Simulation summary

When GaAu2 in P2_1/m is calculated with r2SCAN, the interband imaginary permittivity ε″ at 0.5 eV is 76, the interband imaginary permittivity ε″ at 0.75 eV is 46, the interband imaginary permittivity ε″ at 1 eV is 34, the interband imaginary permittivity ε″ at 1.25 eV is 23, the interband imaginary permittivity ε″ at 1.5 eV is 19 and the interband imaginary permittivity ε″ at 2 eV is 19.
When AgInSn2 in R3m is calculated with r2SCAN, the interband imaginary permittivity ε″ at 0.5 eV is 88, the interband imaginary permittivity ε″ at 0.75 eV is 70, the interband imaginary permittivity ε″ at 1 eV is 57, the interband imaginary permittivity ε″ at 1.25 eV is 36, the interband imaginary permittivity ε″ at 1.5 eV is 26 and the interband imaginary permittivity ε″ at 2 eV is 17.
When YCoBN in P4/nmm is calculated with r2SCAN, the interband imaginary permittivity ε″ at 0.5 eV is 15, the interband imaginary permittivity ε″ at 0.75 eV is 20, the interband imaginary permittivity ε″ at 1 eV is 29, the interband imaginary permittivity ε″ at 1.25 eV is 26, the interband imaginary permittivity ε″ at 1.5 eV is 17 and the interband imaginary permittivity ε″ at 2 eV is 12.
We ran r2SCAN on AuCo2Nb2 in P4/mbm and found that its interband imaginary permittivity ε″ at 0.5 eV is 66, its interband imaginary permittivity ε″ at 0.75 eV is 38, its interband imaginary permittivity ε″ at 1 eV is 35, its interband imaginary permittivity ε″ at 1.25 eV is 33, its interband imaginary permittivity ε″ at 1.5 eV is 26 and its interband imaginary permittivity ε″ at 2 eV is 26.
We ran r2SCAN+rVV10 on Bi3AuBa in Pmn2_1 and found that its interband imaginary permittivity ε″ at 0.5 eV is 52, its interband imaginary permittivity ε″ at 0.75 eV is 33, its interband imaginary permittivity ε″ at 1 eV is 34, its interband imaginary permittivity ε″ at 1.25 eV is 32, its interband imaginary permittivity ε″ at 1.5 eV is 25 and its interband imaginary permittivity ε″ at 2 eV is 20.
When ZrBaAs2 in R-3m is calculated with r2SCAN+rVV10, the interband imaginary permittivity ε″ at 0.5 eV is 3.1, the interband imaginary permittivity ε″ at 0.75 eV is 7.0, the interband imaginary permittivity ε″ at 1 eV is 17, the interband imaginary permittivity ε″ at 1.25 eV is 19, the interband imaginary permittivity ε″ at 1.5 eV is 16 and the interband imaginary permittivity ε″ at 2 eV is 12.
We ran r2SCAN on Pt7YCa2P3 in I-4m2 and found that its interband imaginary permittivity ε″ at 0.5 eV is 25, its interband imaginary permittivity ε″ at 0.75 eV is 28, its interband imaginary permittivity ε″ at 1 eV is 38, its interband imaginary permittivity ε″ at 1.25 eV is 34, its interband imaginary permittivity ε″ at 1.5 eV is 34 and its interband imaginary permittivity ε″ at 2 eV is 20.
When SnZn2AgSr in Imm2 is calculated with r2SCAN, the interband imaginary permittivity ε″ at 0.5 eV is 25, the interband imaginary permittivity ε″ at 0.75 eV is 29, the interband imaginary permittivity ε″ at 1 eV is 16, the interband imaginary permittivity ε″ at 1.25 eV is 17, the interband imaginary permittivity ε″ at 1.5 eV is 19 and the interband imaginary permittivity ε″ at 2 eV is 15.